Computed values

DFT-LDA gives MoTeO₄ [Cmmm] a net spin moment of 0.30 Bohr magnetons per atom.
LAK gives Pb2SnTiO6 [P4mm] (at 12 GPa) a volume of 12.6 Å³ per atom.